Crystal	Space group	Case	Theory	Remark	Equilibrium activation energy of diffusion by Pd vacancies, from its most stable site (Pd-rich) [eV]	Equilibrium activation energy of diffusion by Pd vacancies, from its most stable site (Si-rich) [eV]
Pd2Si	P-62m	dissolved Cr, rich limits set by the pure elements or spontaneous vacancies, ignoring other compounds	DFT-r2SCAN	this method missed its lab check	3.54	1.59